[rev-vdW-DF2] MeCp adsorbed on Hf/N-terminated HfN(100) (remark: this method missed its lab check): formation energy w.r.t. CH₄(g) + H₂(g) = 4.55 eV
[HSE06+D3(BJ)] H at an interstitial site near the interface between the MoS₂ monolayer and its amorphous Al₂O₃ overlayer, 5.7 Å into the amorphous Al2O3 from interface 2, bonded to 1 O at charge +1, bonded to 2 Al at charge -1, Fermi level at the VBM of monolayer MoS2, against H2 molecules (remark: one site in one model; its depth differs with its charge; not checked against measurements): formation energy of the +1 charge state = -2.31 eV
[RPBE//rev-vdW-DF2] CCC adsorbed on the Al/Cu-terminated (001) surface of η2-CuAl, indexed with b < c < a (remark: the same calculation in rev-vdW-DF2 missed its lab check): formation energy w.r.t. CH₄(g) + H₂(g) = 7.35 eV
[r²SCAN] O_i point defect near the interface of a-HfO₂ on a-Al₂O₃, depth 1.8 Å in a-HfO₂ from interface 1, q = +2: 2 Al and 1 O neighbours, q = -2: 4 Al neighbours, E_F = E_VBM(a-HfO₂), referenced to gas-phase O₂ (remark: one site in one model; the defect moves or rebonds away from this site; not checked against measurements): formation energy of the 0 charge state = 0.75 eV
[RPBE//rev-vdW-DF2] CF adsorbed on the Rh (100) facet (remark: the same calculation in rev-vdW-DF2 missed its lab check): formation energy relative to CH₄(g), HF(g) and H₂(g) = 1.47 eV
[HISS] silicon vacancy close to the interface between a SiO₂ overlayer and 4H-SiC(112̄0), 0.7 Å into the 4H-SiC from interface 1, at a site bonded to 3 C + 1 O, Fermi level at the VBM of 4H-SiC, against Si (remark: one site in one model; not converged with the cell's size; not checked against measurements): formation energy of the -4 charge state = 21.09 eV
[optB88-vdW//rev-vdW-DF2] H adatom on the mixed Ru/Si-terminated (110) surface of CsCl-type RuSi with 6.2 P per nm² preadsorbed, lateral cell area: 0.97 nm² (remark: the same calculation in rev-vdW-DF2 missed its lab check on clean surfaces): H₂(g)-referenced formation energy = -0.01 eV, change in adsorbate binding energy from the clean surface (positive = weakened, negative = strengthened) = 0.18 eV
[HSE06] In_Al defect near the interface between amorphous Al₂O₃ and the amorphous InGaZn₄O₇ beneath it, 0.3 Å into the amorphous Al2O3 from interface 2, at a site bonded to 4 O, Fermi level at the VBM of amorphous InGaZn4O7, against tetragonal In and fcc Al (remark: one site in one model; a hybrid's energy for a metal is a doubtful reference; not checked against measurements): formation energy of the 0 charge state = 4.60 eV
[HSE06] H_i point defect near the interface of a-HfO₂ on a-SiO₂, site in a-HfO₂ at 5.5 Å from interface no. 2, bound to 1 O in the +2 state and to 3 Hf in the -1 state, Fermi energy at the a-HfO₂ valence band edge, vs. H₂ molecules (remark: one site in one model; its depth differs with its charge; not checked against measurements): formation energy of the -1 charge state = 4.39 eV
[r2SCAN+rVV10//rev-vdW-DF2] Ta(cyclo[CCHCHCHCH])Cp adsorbed on N-terminated ε-TaN(10-11) (remark: the same calculation in rev-vdW-DF2 missed its lab check; an adsorbate's ring lies on the surface, and has nearly left its metal): formation energy referenced to solid Ta and gas-phase CH₄ and H₂ = 8.60 eV
[r2SCAN+rVV10//rev-vdW-DF2] HCOO adsorbed on CO-precovered Mo(110) with 10.7 CO per nm², lateral cell area: 1.12 nm² (remark: the same calculation in rev-vdW-DF2 missed its lab check on clean surfaces): formation energy relative to H₂O(g), CH₄(g) and H₂(g) = 0.92 eV, change in adsorbate binding energy from the clean surface (positive = weakened, negative = strengthened) = 1.02 eV
[rev-vdW-DF2] SiHI2 adsorbed on Si-terminated NbSi2(10-12) precovered with 9.1 Cl per nm², 1.53 nm² cell (remark: this method missed its lab check on clean surfaces; the surface itself rearranges; the layer rearranges into a higher form than its reference, and a lower one may exist; the layer has a lower arrangement that the search missed; the search may have missed a lower arrangement of the layer; may include a further rebuilding of the surface): formation energy relative to HI(g), SiH₄(g) and H₂(g) = -1.53 eV
[HISS] O_i point defect near the interface of a-HfO₂ on a-In₂O₃, 1.7 Å into the amorphous HfO2 from interface 2, bonded to 2 In + 1 O at charge +2, bonded to 2 Hf + 1 In at charge -2, Fermi level at the VBM of amorphous In2O3, against O2 molecules (remark: one site in one model; its depth differs with its charge; not checked against measurements): formation energy of the +1 charge state = -1.12 eV
[HISS] O interstitial near the interfaces of Hf₀.₅Zr₀.₅O₂ on SiO₂ on Si(001), 0.1 Å into the Si from interface 4, the lower (001) face of Si against SiO2, bonded to 2 Si at charge 0, bonded to 2 Si at charge -2, Fermi level at the VBM of Si, against O2 molecules (remark: one site in one model; not converged with the cell's size; its depth differs with its charge; not checked against measurements): formation energy of the -2 charge state = 0.11 eV
[r2SCAN+rVV10//rev-vdW-DF2] SiCl3 adsorbed on Ni-terminated δ-Ni2Si(100) (axes b < a < c) precovered with 5.7 SiCl per nm², 1.05 nm² cell (remark: the same calculation in rev-vdW-DF2 missed its lab check on clean surfaces; the layer rearranges into a higher form than its reference, and a lower one may exist): formation energy relative to HCl(g), SiH₄(g) and H₂(g) = -2.97 eV, change in adsorbate binding energy from the clean surface (positive = weakened, negative = strengthened) = 1.26 eV
[HSE06] near-interface Si vacancy in SiO₂/Si(111), in Si, 4.9 Å from interface 1, site coordinated by 4 Si, E_F at the Si VBM, chemical potential referenced to Si (remark: one site in one model; a nearby site is lower; a lower state of another sort isn't counted; not checked against measurements): formation energy of the +1 charge state = 3.84 eV, formation energy of the 0 charge state = 3.81 eV, formation energy of the -1 charge state = 4.62 eV
[r²SCAN] interstitial oxygen in low-density amorphous InGaZnO₄ (5.53 g/cm³), site hosting a peroxide (O–O) dimer at q = 0, O neighbours In at 2.29, 2.29 Å and O neighbours In at 2.12, 2.22, 2.31 Å, n-type limit with E_F at the CBM, O chemical potential from ½O₂ (remark: a learned potential made the glass; not checked against measurements, and a related check on crystals missed; one site in one model; a lower form exists): energy required to form the defect in charge state -2 = -0.98 eV
[HISS] H_i near the Al₂O₃/Al₀.₂₅Ga₀.₇₅N(0001) interface, 0.9 Å into the Al0.25Ga0.75N from interface 2, the N face, (000-1), of Al0.25Ga0.75N against Al2O3, bonded to 1 N at charge +1, bonded to 2 Al at charge -1, Fermi level at the VBM of Al0.25Ga0.75N, against H2 molecules (remark: one site in one model; the H stays a proton, with its electrons on the stack's own atoms; not checked against measurements): formation energy of the 0 charge state = 2.48 eV
[rev-vdW-DF2] adsorbed SiH₂Cl on the mixed Ni/Si-terminated (111) surface of NiSi with an ethylcyclopentadienyl (EtCp) precoverage of 1.9 per nm², lateral cell area: 1.54 nm² (remark: this method missed its lab check on clean surfaces): formation energy relative to SiH₄(g), HCl(g) and H₂(g) = -1.81 eV
[r²SCAN] interstitial oxygen near the interface between amorphous Al₂O₃ and bixbyite In₂O₃(001), 5.0 Å into the amorphous Al2O3 from interface 1, bonded to 2 Al + 1 O at charge 0, bonded to 3 Al at charge -2, Fermi level at the VBM of bixbyite In2O3, against O2 molecules (remark: one site in one model; not checked against measurements): formation energy of the 0 charge state = 0.93 eV
[HSE06] H_i close to the Ge(001)–GeO₂ boundary, in a-GeO₂, 0.3 Å from interface 2, bonded to 1 O when q = +1 and to 1 Ge when q = -1, E_F − E_VBM(Ge) = 0, H₂ molecular reference (remark: one site in one model; its rebonding leaves an atom further out short of a bond; not checked against measurements): formation energy of the 0 charge state = 1.18 eV, formation energy of the -1 charge state = 1.54 eV
[rev-vdW-DF2] OH on Cl-precovered Ir(111) (7.8 Cl/nm²), lateral cell area: 1.03 nm² (remark: this method missed its lab check on clean surfaces; the layer rearranges into a higher form than its reference, and a lower one may exist; the search may have missed a lower arrangement of the layer): formation energy w.r.t. H₂O(g) + H₂(g) = 0.49 eV, change in adsorbate binding energy from the clean surface (positive = weakened, negative = strengthened) = 0.29 eV
[HSE06] H_i point defect near the interface of a-ZrO₂ on a-Al₂O₃, site in a-ZrO₂ at 5.8 Å from interface no. 2, bound to 1 O in the +1 state and to 2 Zr in the -1 state, Fermi energy at the a-ZrO₂ valence band edge, vs. H₂ molecules (remark: one site in one model; the H stays a proton, with its electrons on the stack's own atoms; not checked against measurements): formation energy of the 0 charge state = 1.40 eV
[r²SCAN] near-interface V_N, SiO₂ on the polar faces of Al₀.₂₅Ga₀.₇₅N, 5.9 Å into the Al0.25Ga0.75N from interface 2, the N face, (000-1), of Al0.25Ga0.75N against SiO2, at a site bonded to 2 Al + 2 Ga, Fermi level at the VBM of Al0.25Ga0.75N, against N2 molecules (remark: one site in one model; not converged with the cell's size; an unsure charge correction; not checked against measurements): formation energy of the +3 charge state = 1.40 eV, formation energy of the +2 charge state = 1.94 eV
[rev-vdW-DF2] Al(N(CH3)2)(acac) adsorbed on Al/Cu-terminated θ-CuAl2(101), acac: acetylacetonate (remark: this method missed its lab check): formation energy with Al(s), CH₄(g), H₂O(g), NH₃(g) and H₂(g) as reference species = 3.49 eV
[HSE06] N_O defect near the interface between amorphous Al₂O₃ and the amorphous InGa₃Zn₂O₈ beneath it, 6.3 Å into the amorphous InGa3Zn2O8 from interface 1, at a site bonded to 1 Ga + 2 In + 1 Zn, Fermi level at the VBM of amorphous InGa3Zn2O8, against N2 molecules and O2 molecules (remark: one site in one model; not checked against measurements): formation energy of the 0 charge state = 4.81 eV, formation energy of the -1 charge state = 6.80 eV
[optB88-vdW//rev-vdW-DF2] Al(CH₃)₂ adsorbed on the Al-terminated RuAl(100) surface precovered with 14.9 Al atoms/nm², lateral cell area: 1.07 nm² (remark: the same calculation in rev-vdW-DF2 missed its lab check on clean surfaces; the layer is metastable): formation energy referenced to solid Al and gas-phase CH₄ and H₂ = 0.40 eV, change in adsorbate binding energy from the clean surface (positive = weakened, negative = strengthened) = -0.29 eV
[r2SCAN+rVV10//rev-vdW-DF2] SiHI₂/N(CH₃)₂-covered tetragonal MoSi₂(112) (Si-terminated, 4.0 N(CH₃)₂/nm²), lateral cell area: 1.24 nm² (remark: the same calculation in rev-vdW-DF2 missed its lab check on clean surfaces; the surface itself rearranges): formation energy relative to HI(g), SiH₄(g) and H₂(g) = -1.61 eV
[HSE06] interstitial O near the interface of Al2O3 on Ga-terminated GaAs(001), 6.2 Å into the amorphous Al2O3 from interface 1, the upper cation-terminated (001) face of GaAs against Al2O3, bonded to 1 Al + 1 O at charge 0, bonded to 3 Al at charge -2, Fermi level at the VBM of GaAs, against O2 molecules (remark: one site in one model; the defect moves or rebonds away from this site; not converged with the cell's size; its depth differs with its charge; not checked against measurements): formation energy of the -2 charge state = -0.06 eV
[HSE06] a-ZrO₂/a-SiO₂ interface with a nearby oxygen vacancy, 2.0 Å from interface 2 on the amorphous ZrO₂ side, bonded to 3 Zr atoms, E_F at the valence-band top of amorphous ZrO₂, relative to molecular O₂ (remark: one site in one model; not converged with the cell's size; not checked against measurements): formation energy of the +1 charge state = 1.20 eV
[r2SCAN+rVV10//rev-vdW-DF2] Ti(HCl)Cp(NH)Cl2 adsorbed on N/Ti-terminated TiN(100) (remark: the same calculation in rev-vdW-DF2 missed its lab check; a bond is so stretched that an adsorbate may be little more than its pieces; some starts fell apart, so it may be short-lived): formation energy with Ti(s), CH₄(g), HCl(g), NH₃(g) and H₂(g) as reference species = -0.67 eV
[HSE06] O_i point defect near the interface of a-HfO₂ on a-InGaZnO₄, 6.1 Å into the amorphous InGaZnO4 from interface 1, bonded to 1 In + 1 O + 1 Zn at charge 0, bonded to 3 Ga + 1 In at charge -2, Fermi level at the VBM of amorphous InGaZnO4, against O2 molecules (remark: one site in one model; not checked against measurements): formation energy of the 0 charge state = 1.34 eV, formation energy of the -1 charge state = 4.02 eV, formation energy of the -2 charge state = 5.08 eV